| Crystal | System | Functional | Remark | log10(reaction probability per collision from the gas) at 300 °C, site blocking by the layer ignored |
|---|---|---|---|---|
| dissociation of adsorbed HF into F* and H* on Mo(110) at a F precoverage of 7.1 nm⁻² | supercell area of 1.12 nm² | harmonic transition-state theory on RPBE//rev-vdW-DF2 | any barrier to entering the layer is left out | -7.9 |
| conversion of surface-bound N₂H₄ to surface-bound NH₂NH and one H adatom on Ru(0001) with acac preadsorbed at an areal density of 1.9 nm⁻² | 1.59 nm² cell, acac: acetylacetonate | harmonic transition-state theory on RPBE//rev-vdW-DF2 | the barrier may be far too high, as the path may not begin at the reactant's lowest pose; any barrier to entering the layer is left out | -7.5 |